Computed values

gas-phase formation of SiH$_2$IOCH(CH$_3$)$_2$ and HI from SiH$_2$I$_2$ and CH$_3$CH(CH$_3$)OH by protonolysis
functional: transition-state theory with Eckart tunneling on CCSD(T)//ωB97X-D3(BJ)
remark: the same calculation in ωB97M-V missed its lab check on rates; its basis overbinds saddles with such heavy atoms, so the barrier is probably too low
log10 k at 100 °C (high-pressure limit, k in cm³ molecule⁻¹ s⁻¹): -18.4
log10 k at 200 °C (high-pressure limit, k in cm³ molecule⁻¹ s⁻¹): -17.8
log10 k at 300 °C (high-pressure limit, k in cm³ molecule⁻¹ s⁻¹): -17.4
log10 k at 400 °C (high-pressure limit, k in cm³ molecule⁻¹ s⁻¹): -17.1

gas-phase formation of Ta(CH$_3$O)$_3$Cl$_2$ and HCl from Ta(CH$_3$O)$_2$Cl$_3$ and CH$_3$OH by protonolysis
functional: transition-state theory with Eckart tunneling on PBE0-D3(BJ)//ωB97X-D3(BJ)
remark: the same calculation in ωB97M-V missed its lab check on rates; overstated, as the saddle lies below the reactants
log10 k at 100 °C (high-pressure limit, k in cm³ molecule⁻¹ s⁻¹): -14.0
log10 k at 200 °C (high-pressure limit, k in cm³ molecule⁻¹ s⁻¹): -14.0
log10 k at 300 °C (high-pressure limit, k in cm³ molecule⁻¹ s⁻¹): -14.0
log10 k at 400 °C (high-pressure limit, k in cm³ molecule⁻¹ s⁻¹): -14.0

ligand redistribution ZrHCl$_3$(g) + SiH$_4$(g) → ZrH$_2$Cl$_2$(g) + SiH$_3$Cl(g)
functional: transition-state theory with Eckart tunneling on PW6B95-D3(BJ)//ωB97X-D3(BJ)
remark: not checked against measurements
log10 k at 100 °C (high-pressure limit, k in cm³ molecule⁻¹ s⁻¹): -26.6
log10 k at 200 °C (high-pressure limit, k in cm³ molecule⁻¹ s⁻¹): -23.7
log10 k at 300 °C (high-pressure limit, k in cm³ molecule⁻¹ s⁻¹): -21.9
log10 k at 400 °C (high-pressure limit, k in cm³ molecule⁻¹ s⁻¹): -20.6

the gas-phase ligand exchange GaH(C2H5)2 + SiH4 → GaH2(C2H5) + SiH3CH2CH3
functional: transition-state theory with Eckart tunneling on r2SCAN-D4//ωB97X-D3(BJ)
remark: not checked against measurements
log10 k at 100 °C (high-pressure limit, k in cm³ molecule⁻¹ s⁻¹): -28.2
log10 k at 200 °C (high-pressure limit, k in cm³ molecule⁻¹ s⁻¹): -25.2
log10 k at 300 °C (high-pressure limit, k in cm³ molecule⁻¹ s⁻¹): -23.2
log10 k at 400 °C (high-pressure limit, k in cm³ molecule⁻¹ s⁻¹): -21.8

gas-phase formation of Mo(NH$_2$)$_3$Cl$_2$ and HCl from Mo(NH$_2$)$_2$Cl$_3$ and NH$_3$ by protonolysis
functional: transition-state theory with Eckart tunneling on PW6B95-D3(BJ)//ωB97X-D3(BJ)
remark: the same calculation in ωB97M-V missed its lab check on rates
log10 k at 100 °C (high-pressure limit, k in cm³ molecule⁻¹ s⁻¹): -16.0
log10 k at 200 °C (high-pressure limit, k in cm³ molecule⁻¹ s⁻¹): -15.5
log10 k at 300 °C (high-pressure limit, k in cm³ molecule⁻¹ s⁻¹): -15.2
log10 k at 400 °C (high-pressure limit, k in cm³ molecule⁻¹ s⁻¹): -14.9

gas-phase abstraction Sc(acac)3 + H → Sc(CH3C(O)CHC(CH2)O)(acac)2 + H2, acac: acetylacetonate
functional: transition-state theory with Eckart tunneling on PW6B95-D3(BJ)//ωB97X-D3(BJ)
remark: not checked against measurements
log10 k at 100 °C (high-pressure limit, k in cm³ molecule⁻¹ s⁻¹): -12.7
log10 k at 200 °C (high-pressure limit, k in cm³ molecule⁻¹ s⁻¹): -12.2
log10 k at 300 °C (high-pressure limit, k in cm³ molecule⁻¹ s⁻¹): -11.9
log10 k at 400 °C (high-pressure limit, k in cm³ molecule⁻¹ s⁻¹): -11.6

ligand redistribution Ta(CH$_3$O)$_5$(g) + Si$_2$H$_6$(g) → TaH(CH$_3$O)$_4$(g) + CH$_3$OSiH$_2$SiH$_3$(g)
functional: transition-state theory with Eckart tunneling on r2SCAN-D4//ωB97X-D3(BJ)
remark: not checked against measurements
log10 k at 100 °C (high-pressure limit, k in cm³ molecule⁻¹ s⁻¹): -19.7
log10 k at 200 °C (high-pressure limit, k in cm³ molecule⁻¹ s⁻¹): -18.8
log10 k at 300 °C (high-pressure limit, k in cm³ molecule⁻¹ s⁻¹): -18.2
log10 k at 400 °C (high-pressure limit, k in cm³ molecule⁻¹ s⁻¹): -17.8

gas-phase ligand exchange Hf(N(CH$_3$)$_2$)4 + SiH$_2$Cl$_2$ → Hf(N(CH$_3$)$_2$)3Cl + SiH$_2$ClN(CH$_3$)$_2$
functional: transition-state theory with Eckart tunneling on PW6B95-D3(BJ)//ωB97X-D3(BJ)
remark: not checked against measurements; a far lower saddle may exist; overstated, as the saddle lies below the reactants
log10 k at 100 °C (high-pressure limit, k in cm³ molecule⁻¹ s⁻¹): -10.5
log10 k at 200 °C (high-pressure limit, k in cm³ molecule⁻¹ s⁻¹): -11.7
log10 k at 300 °C (high-pressure limit, k in cm³ molecule⁻¹ s⁻¹): -12.5
log10 k at 400 °C (high-pressure limit, k in cm³ molecule⁻¹ s⁻¹): -13.0

gas-phase formation of B(OH)$_3$ and CH$_4$ from B(CH$_3$)(OH)$_2$ and H$_2$O by protonolysis
functional: transition-state theory with Eckart tunneling on CCSD(T)//ωB97X-D3(BJ)
remark: the same calculation in ωB97M-V missed its lab check on rates
log10 k at 100 °C (high-pressure limit, k in cm³ molecule⁻¹ s⁻¹): -35.3
log10 k at 200 °C (high-pressure limit, k in cm³ molecule⁻¹ s⁻¹): -30.8
log10 k at 300 °C (high-pressure limit, k in cm³ molecule⁻¹ s⁻¹): -27.7
log10 k at 400 °C (high-pressure limit, k in cm³ molecule⁻¹ s⁻¹): -25.5

the gas-phase ligand exchange SiH2Br2 + AlH3 → SiH3Br + AlH2Br
functional: transition-state theory with Eckart tunneling on r2SCAN-D4//ωB97X-D3(BJ)
remark: not checked against measurements; overstated, as the saddle lies below the reactants
log10 k at 100 °C (high-pressure limit, k in cm³ molecule⁻¹ s⁻¹): -12.0
log10 k at 200 °C (high-pressure limit, k in cm³ molecule⁻¹ s⁻¹): -12.2
log10 k at 300 °C (high-pressure limit, k in cm³ molecule⁻¹ s⁻¹): -12.4
log10 k at 400 °C (high-pressure limit, k in cm³ molecule⁻¹ s⁻¹): -12.5

the gas-phase ligand exchange Ti(N(CH3)2)4 + SiH2I2 → Ti(N(CH3)2)3I + SiH2IN(CH3)2
functional: transition-state theory with Eckart tunneling on r2SCAN-D4//ωB97X-D3(BJ)
remark: not checked against measurements; part of the path wasn't followed, so the barrier may be higher; overstated, as the saddle lies below the reactants
log10 k at 100 °C (high-pressure limit, k in cm³ molecule⁻¹ s⁻¹): -17.4
log10 k at 200 °C (high-pressure limit, k in cm³ molecule⁻¹ s⁻¹): -17.4
log10 k at 300 °C (high-pressure limit, k in cm³ molecule⁻¹ s⁻¹): -17.3
log10 k at 400 °C (high-pressure limit, k in cm³ molecule⁻¹ s⁻¹): -17.2

gas-phase abstraction reaction of Cl atoms with IrH(CO)$_4$ to give Ir(CO)$_4$ and HCl
functional: transition-state theory with Eckart tunneling on r2SCAN-D4//ωB97X-D3(BJ)
remark: not checked against measurements; in ωB97M-V at 300 °C it's limited by collisions, so only an upper bound; overstated, as the saddle lies below the reactants; strong spin-orbit coupling is left out
log10 k at 100 °C (high-pressure limit, k in cm³ molecule⁻¹ s⁻¹): -9.4
log10 k at 200 °C (high-pressure limit, k in cm³ molecule⁻¹ s⁻¹): -9.4
log10 k at 300 °C (high-pressure limit, k in cm³ molecule⁻¹ s⁻¹): -9.3
log10 k at 400 °C (high-pressure limit, k in cm³ molecule⁻¹ s⁻¹): -9.3

gas-phase abstraction Ru(CH2CHCH2)2(cod) + OH → Ru(cyclo[CH2CH2CHCHCH2CHCHCH])(CH2CHCH2)2 + H2O, cod: 1,5-cyclooctadiene
functional: transition-state theory with Eckart tunneling on ωB97M-V//ωB97X-D3(BJ)
remark: not checked against measurements; overstated, as the saddle lies below the reactants
log10 k at 100 °C (high-pressure limit, k in cm³ molecule⁻¹ s⁻¹): -12.1
log10 k at 200 °C (high-pressure limit, k in cm³ molecule⁻¹ s⁻¹): -12.2
log10 k at 300 °C (high-pressure limit, k in cm³ molecule⁻¹ s⁻¹): -12.2
log10 k at 400 °C (high-pressure limit, k in cm³ molecule⁻¹ s⁻¹): -12.2

the gas-phase ligand exchange TiH(N(CH3)2)2Cl + SiH4 → TiH2(N(CH3)2)2 + SiH3Cl
functional: transition-state theory with Eckart tunneling on r2SCAN-D4//ωB97X-D3(BJ)
remark: not checked against measurements; a lower saddle may exist; one step's saddle wasn't found in DFT
log10 k at 100 °C (high-pressure limit, k in cm³ molecule⁻¹ s⁻¹): -30.3
log10 k at 200 °C (high-pressure limit, k in cm³ molecule⁻¹ s⁻¹): -26.8
log10 k at 300 °C (high-pressure limit, k in cm³ molecule⁻¹ s⁻¹): -24.6
log10 k at 400 °C (high-pressure limit, k in cm³ molecule⁻¹ s⁻¹): -23.0

gas-phase formation of SiCl(CH$_3$)(OCH$_3$)$_2$ and CH$_4$ from SiCl(CH$_3$)$_2$(OCH$_3$) and CH$_3$OH by protonolysis
functional: transition-state theory with Eckart tunneling on PW6B95-D3(BJ)//ωB97X-D3(BJ)
remark: the same calculation in ωB97M-V missed its lab check on rates
log10 k at 100 °C (high-pressure limit, k in cm³ molecule⁻¹ s⁻¹): -36.9
log10 k at 200 °C (high-pressure limit, k in cm³ molecule⁻¹ s⁻¹): -32.4
log10 k at 300 °C (high-pressure limit, k in cm³ molecule⁻¹ s⁻¹): -29.5
log10 k at 400 °C (high-pressure limit, k in cm³ molecule⁻¹ s⁻¹): -27.3

ligand redistribution Rh(CH$_2$CHCH$_2$)$_3$(g) + GeH$_4$(g) → RhH(CH$_2$CHCH$_2$)$_2$(g) + GeH$_3$CH$_2$CHCH$_2$(g)
functional: transition-state theory with Eckart tunneling on PW6B95-D3(BJ)//ωB97X-D3(BJ)
remark: not checked against measurements; part of the path wasn't followed, so the barrier may be higher
log10 k at 100 °C (high-pressure limit, k in cm³ molecule⁻¹ s⁻¹): -27.2
log10 k at 200 °C (high-pressure limit, k in cm³ molecule⁻¹ s⁻¹): -24.4
log10 k at 300 °C (high-pressure limit, k in cm³ molecule⁻¹ s⁻¹): -22.5
log10 k at 400 °C (high-pressure limit, k in cm³ molecule⁻¹ s⁻¹): -21.2

ligand redistribution Ni(CH$_2$CHCH$_2$)$_2$(g) + SiCl(CH$_3$)$_3$(g) → Ni(CH$_2$CHCH$_2$)Cl(g) + Si(CH$_2$CHCH$_2$)(CH$_3$)$_3$(g)
functional: transition-state theory with Eckart tunneling on PBE0-D3(BJ)//ωB97X-D3(BJ)
remark: not checked against measurements
log10 k at 100 °C (high-pressure limit, k in cm³ molecule⁻¹ s⁻¹): -31.1
log10 k at 200 °C (high-pressure limit, k in cm³ molecule⁻¹ s⁻¹): -27.7
log10 k at 300 °C (high-pressure limit, k in cm³ molecule⁻¹ s⁻¹): -25.5
log10 k at 400 °C (high-pressure limit, k in cm³ molecule⁻¹ s⁻¹): -23.9

gas-phase CpH elimination CpRh(C2H4)2 + PH$_3$ → Rh(C$_2$H$_4$)$_2$(PH$_2$) + HCp
functional: transition-state theory with Eckart tunneling on ωB97M-V//ωB97X-D3(BJ)
remark: this method missed its lab check on rates
log10 k at 100 °C (high-pressure limit, k in cm³ molecule⁻¹ s⁻¹): -34.5
log10 k at 200 °C (high-pressure limit, k in cm³ molecule⁻¹ s⁻¹): -30.2
log10 k at 300 °C (high-pressure limit, k in cm³ molecule⁻¹ s⁻¹): -27.3
log10 k at 400 °C (high-pressure limit, k in cm³ molecule⁻¹ s⁻¹): -25.2

the gas-phase protolysis Zr(OH)2Cl2 + H2O → Zr(OH)3Cl + HCl
functional: transition-state theory with Eckart tunneling on r2SCAN-D4//ωB97X-D3(BJ)
remark: the same calculation in ωB97M-V missed its lab check on rates
log10 k at 100 °C (high-pressure limit, k in cm³ molecule⁻¹ s⁻¹): -15.3
log10 k at 200 °C (high-pressure limit, k in cm³ molecule⁻¹ s⁻¹): -14.8
log10 k at 300 °C (high-pressure limit, k in cm³ molecule⁻¹ s⁻¹): -14.5
log10 k at 400 °C (high-pressure limit, k in cm³ molecule⁻¹ s⁻¹): -14.2

insertion reaction SiH$_2$I$_2$ + SiF$_2$ → SiHF$_2$SiHI$_2$ in the gas phase
functional: transition-state theory with Eckart tunneling on CCSD(T)//ωB97X-D3(BJ)
remark: the same calculation in ωB97M-V missed its lab check on rates; may be far slower at low pressure; its basis overbinds saddles with such heavy atoms, so the barrier is probably too low
log10 k at 100 °C (high-pressure limit, k in cm³ molecule⁻¹ s⁻¹): -29.6
log10 k at 200 °C (high-pressure limit, k in cm³ molecule⁻¹ s⁻¹): -26.5
log10 k at 300 °C (high-pressure limit, k in cm³ molecule⁻¹ s⁻¹): -24.3
log10 k at 400 °C (high-pressure limit, k in cm³ molecule⁻¹ s⁻¹): -22.8

gas-phase protolysis Ru(Me-amd)2(CO)2 + HN(CH3)2 → Ru(N(CH3)2)(Me-amd)(CO)2 + HMe-amd, HMe-amd: N,N'-dimethylacetamidine, Me-amd: N,N'-dimethylacetamidinate
functional: transition-state theory with Eckart tunneling on PW6B95-D3(BJ)//ωB97X-D3(BJ) (ωB97X-V for some structures)
remark: the same calculation in ωB97M-V missed its lab check on rates; in ωB97M-V at 300 °C it's limited by the products' separation, so only an upper bound; overstated, as the saddle lies below the reactants
log10 k at 100 °C (high-pressure limit, k in cm³ molecule⁻¹ s⁻¹): -23.7
log10 k at 200 °C (high-pressure limit, k in cm³ molecule⁻¹ s⁻¹): -20.3
log10 k at 300 °C (high-pressure limit, k in cm³ molecule⁻¹ s⁻¹): -18.0
log10 k at 400 °C (high-pressure limit, k in cm³ molecule⁻¹ s⁻¹): -16.4

gas-phase protolysis Ta((CH3)3CN)(N(CH3)2)3 + N2H4 → Ta((CH3)3CN)(N(CH3)2)2(NH2NH) + HN(CH3)2
functional: transition-state theory with Eckart tunneling on PW6B95-D3(BJ)//ωB97X-D3(BJ)
remark: the same calculation in ωB97M-V missed its lab check on rates
log10 k at 100 °C (high-pressure limit, k in cm³ molecule⁻¹ s⁻¹): -17.0
log10 k at 200 °C (high-pressure limit, k in cm³ molecule⁻¹ s⁻¹): -16.6
log10 k at 300 °C (high-pressure limit, k in cm³ molecule⁻¹ s⁻¹): -16.4
log10 k at 400 °C (high-pressure limit, k in cm³ molecule⁻¹ s⁻¹): -16.1

gas-phase reaction of IrCl3 with (CH3)3CNH2 to form Ir((CH3)3CNH)Cl2 by proton transfer and HCl elimination
functional: transition-state theory with Eckart tunneling on PBE0-D3(BJ)//ωB97X-D3(BJ)
remark: the same calculation in ωB97M-V missed its lab check on rates; needs a change of spin, so may be far slower; overstated, as the saddle lies below the reactants; the pair may be trapped as a complex; strong spin-orbit coupling is left out
log10 k$_{HPL}$ (triplet pathway, T = 100 °C, k in cm³/molecule/s): -12.8
log10 k$_{HPL}$ (triplet pathway, T = 200 °C, k in cm³/molecule/s): -13.3
log10 k$_{HPL}$ (triplet pathway, T = 300 °C, k in cm³/molecule/s): -13.6
log10 k$_{HPL}$ (triplet pathway, T = 400 °C, k in cm³/molecule/s): -13.8

oxidative addition of H$_2$O to Ir(hfac)(CO) in the gas phase, giving IrH(hfac)(OH)(CO), hfac: hexafluoroacetylacetonate
functional: transition-state theory with Eckart tunneling on PW6B95-D3(BJ)//ωB97X-D3(BJ)
remark: the same calculation in ωB97M-V missed its lab check on rates; overstated, as the saddle lies below the reactants; may be far slower at low pressure
log10 k at 100 °C (high-pressure limit, k in cm³ molecule⁻¹ s⁻¹): -9.3
log10 k at 200 °C (high-pressure limit, k in cm³ molecule⁻¹ s⁻¹): -9.5
log10 k at 300 °C (high-pressure limit, k in cm³ molecule⁻¹ s⁻¹): -10.0
log10 k at 400 °C (high-pressure limit, k in cm³ molecule⁻¹ s⁻¹): -10.4

gas-phase formation of Ta(CH$_3$)Cl$_2$I$_2$ and CH$_4$ from Ta(CH$_3$)$_2$Cl$_2$I and HI by protonolysis
functional: transition-state theory with Eckart tunneling on CCSD(T)//ωB97X-D3(BJ)
remark: the same calculation in ωB97M-V missed its lab check on rates; its basis overbinds saddles with such heavy atoms, so the barrier is probably too low
log10 k at 100 °C (high-pressure limit, k in cm³ molecule⁻¹ s⁻¹): -19.0
log10 k at 200 °C (high-pressure limit, k in cm³ molecule⁻¹ s⁻¹): -18.0
log10 k at 300 °C (high-pressure limit, k in cm³ molecule⁻¹ s⁻¹): -17.3
log10 k at 400 °C (high-pressure limit, k in cm³ molecule⁻¹ s⁻¹): -16.8

ligand redistribution AlH$_2$(C$_2$H$_5$)(g) + SiH$_4$(g) → AlH$_3$(g) + SiH$_3$CH$_2$CH$_3$(g)
functional: transition-state theory with Eckart tunneling on r2SCAN-D4//ωB97X-D3(BJ)
remark: not checked against measurements
log10 k at 100 °C (high-pressure limit, k in cm³ molecule⁻¹ s⁻¹): -24.6
log10 k at 200 °C (high-pressure limit, k in cm³ molecule⁻¹ s⁻¹): -22.3
log10 k at 300 °C (high-pressure limit, k in cm³ molecule⁻¹ s⁻¹): -20.8
log10 k at 400 °C (high-pressure limit, k in cm³ molecule⁻¹ s⁻¹): -19.7

ligand redistribution MoO$_2$I$_2$(g) + TiCl$_4$(g) → MoO$_2$ClI(g) + TiCl$_3$I(g)
functional: transition-state theory with Eckart tunneling on PBE0-D3(BJ)//ωB97X-D3(BJ)
remark: not checked against measurements
log10 k at 100 °C (high-pressure limit, k in cm³ molecule⁻¹ s⁻¹): -19.4
log10 k at 200 °C (high-pressure limit, k in cm³ molecule⁻¹ s⁻¹): -18.6
log10 k at 300 °C (high-pressure limit, k in cm³ molecule⁻¹ s⁻¹): -18.0
log10 k at 400 °C (high-pressure limit, k in cm³ molecule⁻¹ s⁻¹): -17.7

reaction ScBr$_3$(g) + Si$_2$Cl$_6$(g) → Sc(SiCl$_3$)Br$_2$(g) + SiBrCl$_3$(g)
functional: transition-state theory with Eckart tunneling on r2SCAN-D4//ωB97X-D3(BJ)
remark: not checked against measurements
log10 k at 100 °C (high-pressure limit, k in cm³ molecule⁻¹ s⁻¹): -27.3
log10 k at 200 °C (high-pressure limit, k in cm³ molecule⁻¹ s⁻¹): -24.9
log10 k at 300 °C (high-pressure limit, k in cm³ molecule⁻¹ s⁻¹): -23.3
log10 k at 400 °C (high-pressure limit, k in cm³ molecule⁻¹ s⁻¹): -22.1

abstraction reaction B(CH$_3$)$_3$ + OH → B(CH$_2$)(CH$_3$)$_2$ + H$_2$O in the gas phase
functional: transition-state theory with Eckart tunneling on PW6B95-D3(BJ)//ωB97X-D3(BJ)
log10 k at 100 °C (high-pressure limit, k in cm³ molecule⁻¹ s⁻¹): -11.2
log10 k at 200 °C (high-pressure limit, k in cm³ molecule⁻¹ s⁻¹): -11.4
log10 k at 300 °C (high-pressure limit, k in cm³ molecule⁻¹ s⁻¹): -11.5
log10 k at 400 °C (high-pressure limit, k in cm³ molecule⁻¹ s⁻¹): -11.5

gas-phase reaction of TaI5 with (CH3)2NNH2 to form Ta(CH3N(CH3)NH)I4 by proton transfer and HI elimination
functional: transition-state theory with Eckart tunneling on ωB97M-V//ωB97X-D3(BJ)
remark: this method missed its lab check on rates; overstated, as the saddle lies below the reactants
log10 k at 100 °C (high-pressure limit, k in cm³ molecule⁻¹ s⁻¹): -15.0
log10 k at 200 °C (high-pressure limit, k in cm³ molecule⁻¹ s⁻¹): -15.2
log10 k at 300 °C (high-pressure limit, k in cm³ molecule⁻¹ s⁻¹): -15.2
log10 k at 400 °C (high-pressure limit, k in cm³ molecule⁻¹ s⁻¹): -15.3

the gas-phase oxidative addition RuCl4 + N2H4 → Ru(NH2)2Cl4
functional: transition-state theory with Eckart tunneling on CCSD(T)//ωB97X-D3(BJ)
remark: the same calculation in ωB97M-V missed its lab check on rates; a ground state's spin is unsure; spin-contaminated; needs a change of spin, so may be far slower; may be far slower at low pressure; the pair may be trapped as a complex; its basis overbinds saddles with such heavy atoms, so the barrier is probably too low
log10 k$_{HPL}$ (triplet pathway, T = 100 °C, k in cm³/molecule/s): -16.9
log10 k$_{HPL}$ (triplet pathway, T = 200 °C, k in cm³/molecule/s): -16.1
log10 k$_{HPL}$ (triplet pathway, T = 300 °C, k in cm³/molecule/s): -15.6
log10 k$_{HPL}$ (triplet pathway, T = 400 °C, k in cm³/molecule/s): -15.1

the gas-phase ligand exchange SiHCl2CH2CH3 + Zn(C2H5)2 → SiHCl(CH2CH3)2 + Zn(C2H5)Cl
functional: transition-state theory with Eckart tunneling on PBE0-D3(BJ)//ωB97X-D3(BJ)
remark: not checked against measurements
log10 k at 100 °C (high-pressure limit, k in cm³ molecule⁻¹ s⁻¹): -27.7
log10 k at 200 °C (high-pressure limit, k in cm³ molecule⁻¹ s⁻¹): -25.2
log10 k at 300 °C (high-pressure limit, k in cm³ molecule⁻¹ s⁻¹): -23.6
log10 k at 400 °C (high-pressure limit, k in cm³ molecule⁻¹ s⁻¹): -22.4